Simulation summary

CuLuS3Sr (space group Cmcm), Mg(Lu) center, in the growth limit that most favours this defect / r2SCAN with HSE06 band edges / formation energy in the 0 charge state with the Fermi level at the valence band maximum 1.10 eV / formation energy in the -1 charge state with the Fermi level at the valence band maximum 1.15 eV
(112)-oriented AgBiCu2F8 surface (space group I422), terminated by F over F, F, F and AgBiCu2 / r²SCAN / energy of filled surface states above the top of the valence band 0.13 eV / unoccupied surface-state position below the conduction band edge 0.36 eV / scalar surface stress ½ Tr f (positive if tensile) 1.3 N/m
Pt2RbS3 (space group R-3m), Vac(Pt) center, 9e site, x = 0.5, y = 0, z = 0, in the growth limit that most favours the defect / r2SCAN with HSE06 band edges (remark: further charges may be stable) / midgap formation energy 1.41 eV
O9Ta2Te2 (space group P2_1/c), Te(i) center, in the growth limit that most favours this defect / r2SCAN with HSE06 band edges (remark: further charges may be stable) / formation energy in the -1 charge state with the Fermi level at the valence band maximum 7.38 eV / formation energy in the -2 charge state with the Fermi level at the valence band maximum 10.26 eV / formation energy in the -3 charge state with the Fermi level at the valence band maximum 14.62 eV / formation energy in the -4 charge state with the Fermi level at the valence band maximum 18.27 eV
B4Ba2Se13 (space group P2_1/c), H(i) center, in the growth limit that most favours this defect / r2SCAN with HSE06 band edges (remark: further charges may be stable) / midgap formation energy 1.12 eV
(101)-oriented α-O4Sr2V surface (space group I4/mmm), terminated by half a layer of O over Sr / r²SCAN / E_surf 1.17 J/m^2
(20-1)-oriented monoclinic GeP surface (space group C2/m), terminated by P over 2 P / r2SCAN+rVV10 / E_surf 0.16 J/m^2
(210)-oriented AsCoTi surface (space group Pnma), terminated by As over Ti / r²SCAN / scalar surface stress ½ Tr f (positive if tensile) 2.3 N/m
monoclinic AlNbO4 (space group C2/m), (010) surface, ending in AlNbO4 over AlNbO4, from the bulk band edges / HSE06 / IP 8.07 eV
(001)-oriented Ga2PdTm surface (space group Cmcm), terminated by Ga over TmPd / r²SCAN / E_surf 1.54 J/m^2
(001)-oriented CdMg3Te4 surface (space group P-4m2), terminated by half a layer of Cd over Te, from the bulk band edges / HSE06 / conduction band minimum below the vacuum level 3.24 eV
(02-21)-oriented alpha-Al8Cr5 surface, terminated by Cr over Al / r²SCAN / electron work function 4.03 eV
Ag6O8SSi (space group I4_1/amd), neutral Vac(O) center, Wyckoff position 16h (0, 0.07, 0.42), in the O-rich limit / r²SCAN / energy of formation with atoms fixed at their unrelaxed positions 2.97 eV / ΔM_tot 0.0 μ_B
(110)-oriented Cu2Lu2O5 surface (space group Pna2_1), terminated by CuO over half a layer of Lu, O and Lu / r²SCAN / outward displacement of the outermost Cu atoms relative to the slab centre -0.46 Å / outward displacement of the outermost O atoms relative to the slab centre -0.17 Å
(105)-oriented Ag3Ga2InSe6 surface (space group I-4), terminated by Se over Ga and Se and, on the other side, terminated by AgSe over Ag / r2SCAN+rVV10 / average surface energy of the two slab faces 0.50 J/m^2 / average tensile surface stress (τ11 + τ22)/2 0.3 N/m
Al2MgO6Ti (space group R3), Vac(Ti) center, in the growth limit that most favours this defect / r2SCAN with HSE06 band edges / midgap formation energy 5.45 eV
B6Ba2MgO12 (space group R-3), Li(Mg) center, in the growth limit that most favours this defect / r2SCAN with HSE06 band edges (remark: further charges may be stable) / formation energy in the 0 charge state with the Fermi level at the valence band maximum 2.71 eV / formation energy in the -1 charge state with the Fermi level at the valence band maximum 4.42 eV
γ-O2Te, S(O) center, Wyckoff position 4a (0.17, 0.25, 0.22) / HSE06 / (+2/+3) charge transition level above the VBM 1.06 eV / (+2/+3) charge transition level below the CBM 3.18 eV / (0/+2) charge transition level above the VBM 1.47 eV / (0/+2) charge transition level below the CBM 2.77 eV
BeMgS2 (space group I-42d), N(S) center / r2SCAN with HSE06 band edges / (+1/+2) charge transition level above the VBM 0.07 eV / (+1/+2) charge transition level below the CBM 4.11 eV / (−1/0) charge transition level above the VBM 1.17 eV / (−1/0) charge transition level below the CBM 3.01 eV
(001)-oriented Cu4P2SbSr surface (space group P4/mmm), terminated by half a layer of Sr over P / r²SCAN / outward displacement of the outermost Sr atoms relative to the slab centre -0.44 Å
α′H-Ca2SiO4 (space group Pnma), (010) surface, ending in half a plane of Ca over O, from the bulk band edges / HSE06 / conduction band minimum below the vacuum level -0.22 eV
Ca2Fe2Si2C (space group C2/m), (100) surface, ending in half a plane of C over Ca / r²SCAN / outward displacement of the outermost C atoms relative to the slab centre -0.39 Å
minrecordite (C2CaO6Zn), Li(Zn) center, in the growth limit that most favours this defect / r2SCAN with HSE06 band edges (remark: further charges may be stable) / formation energy in the 0 charge state with the Fermi level at the valence band maximum 1.18 eV / formation energy in the -1 charge state with the Fermi level at the valence band maximum 2.63 eV
wurtzite GaN, Si hopping between interstitial positions, q = +4 / HSE06 (remark: In r2SCAN another form that isn't compact lies up to 0.1 eV below the one that the barrier counts from; this method missed its lab check) / migration barrier in the (0 0 1) plane 1.89 eV